First-principles data

At the LAK + a wind-force scattering model level, the jump of one matrix nickel atom into an adjacent vacant nickel site in Ni2Si (dinickel silicide) (Pnma, orthorhombic) (2.54 Å jump with fractional vector -0.29, -0.5, 0.15, from the 4c Ni site whose nearest neighbor is Si at 2.32 Å to the 4c Ni site whose nearest neighbor is Si at 2.29 Å) (remark: the same calculation in r2SCAN missed its lab check; its sign is often wrong in transition metals) shows an electron-wind parameter K = ρZ_wind for I ∥ jump vector, counted negative when the wind drives the atom along the electron flow of -140 μΩ·cm.
At the transition-state theory on optB88-vdW//r2SCAN+rVV10 level, tetrakis(tert-butoxo)hafnium adsorbed on a full inhibitor layer of butanal (bound by butanal → C4H8O*; 0.9 per nm²) on amorphous Si3N4 with surface densities of 4.3 NH2 and 4.3 NH per nm² (1.16 nm² cell) (remark: not checked against measurements; crowded by its periodic images; one patch of a glass that a learned potential made; the slab has a lower form; with estimated vibrations) shows an Arrhenius activation energy of molecular desorption at 250 °C of 1.75 eV, a log10(k_des/s⁻¹) for molecular desorption at 150 °C of 0.0, a log10(k_des/s⁻¹) for molecular desorption at 250 °C of 4.0 and a log10(k_des/s⁻¹) for molecular desorption at 350 °C of 6.7.
According to CCSD(T)//ωB97X-D3(BJ), the abstraction reaction MoCl4 + SiH3 → MoCl3 + SiH3Cl in the gas phase (remark: the same calculation in ωB97M-V missed its lab check on activation energies; its basis overbinds saddles with such heavy atoms, so the barrier is probably too low) has an enthalpic barrier on the quartet potential energy surface at 298 K with respect to infinitely separated reactants of -42.2 kJ/mol.
At the ωB97M-V/SMD//B3LYP-D4 level, the aqueous cleavage of the Ge-Ge bond of Ge(GeH3)(OH)2-GeH3 (a cluster model of germanium) by water (helped by F⁻) (3 further explicit waters, etchant at 1 mol/L, an alternative to the lowest path found, associative path) (remark: this method missed its lab check; ωB97M-V's barriers for Ge and SiGe are far above those from measured etch rates) shows a Gibbs free energy barrier at 25 °C (largest rise from the reactants or any preceding minimum) of 116.0 kJ/mol.
At the LAK + Boltzmann transport with a constant mean free path level, 211 MAX phase vanadium aluminum carbide (r2SCAN structure) (remark: the same calculation in r2SCAN missed its lab check; a component's sign depends on the scattering that is assumed; so anisotropic that a polycrystal's value can lie far from the mean) shows an initial slope dρ_H/dB of the ordinary Hall resistivity for B ∥ a at 295 K (negative if electron-like) of -1.30 ×10⁻¹⁰ m³/C, a low-field ordinary RH (295 K, H ∥ c) of -0.524 ×10⁻¹⁰ m³/C and a 295 K ordinary Hall coeff. (low field, avg. over directions, − for electrons, + for holes) of -1.04 ×10⁻¹⁰ m³/C.
At the transition-state theory on optB88-vdW//r2SCAN+rVV10 level, the reaction Hf(NMe2)4 → C8H23HfN4* + H* (by C-H scission; Hf(NMe2)4 = tetrakis(dimethylamido)hafnium) at a full inhibitor layer of pyridine (bound by pyridine → C5H4N* + ½ H2; 4.7 per nm²), less one molecule per cell, on clean copper (111) surface (1.48 nm² cell, gas at 10 Pa) (remark: not checked against measurements; a product has no bond to the surface, and might desorb; assumes that the H is carried off; from a constrained structure, not a true saddle; with estimated vibrations) shows a log10 of the net rate per site in s⁻¹ at 150 °C, ignoring competing reactions of -10.0, a log10 of the net rate per site in s⁻¹ at 250 °C, ignoring competing reactions of -9.2 and a log10 of the net rate per site in s⁻¹ at 350 °C, ignoring competing reactions of -8.6.
According to rev-vdW-DF2, TiP (titanium phosphide) (P63/mmc, hexagonal) has a phonon cutoff frequency ν_max, excluding LO–TO splitting of 421 1/cm, a phonon zero-point energy of 0.052 eV per atom and a vibrational entropy S_vib(298 K), per mol f.u. of 42.4 J/(mol K).
At the LC-ωPBE-D3(BJ)/SMD//B3LYP-D4 level, the wet-etch step in which H3PO4 in water breaks the Si-O bond of the SiO2 cluster model SiF3-OSi(OH)F2 (3 further explicit waters, etchant at 1 mol/L, associative path) (remark: this method missed its lab check; the vibrations don't confirm a saddle) shows a relative Gibbs energy of TS1 (Si-O bond forming and H transfer, 25 °C, separated reactants taken as zero) of 29.9 kJ/mol.